Simulation summary

Formula; Symmetry; Functional; Result
La2MnPt4Sb3; P-4m2; r2SCAN meta-GGA; "La 5d contribution to N(E_F) in states per eV per La atom 0.69; La 4f contribution to N(E_F) in states per eV per La atom 0.10; Mn 3d contribution to N(E_F) in states per eV per Mn atom 0.29; Pt 5d contribution to N(E_F) in states per eV per Pt atom 0.19; Sb 5s contribution to N(E_F) in states per eV per Sb atom 0.035; Sb 5p contribution to N(E_F) in states per eV per Sb atom 0.23"
GaAu₄La₂Ge₃; P4̄m2, #115; r2SCAN meta-GGA; "R(450 nm) 51 %; R(550 nm) 55 %; R(633 nm) 51 %; R(650 nm) 51 %"
TiZr₃Sc₃N₈; R3̄m, #166; r2SCAN meta-GGA; "mean Bader effective charge Q_B of Sc 1.87 e; mean Bader effective charge Q_B of Zr 2.25 e; mean Bader effective charge Q_B of Ti 2.04 e; mean Bader effective charge Q_B of N -1.80 e"
Ni₆LaSi₄; P6̄m2, #187; r2SCAN meta-GGA; "Ni–Si nearest-neighbor distance 2.32 Å; La–Si nearest-neighbor distance 2.99 Å"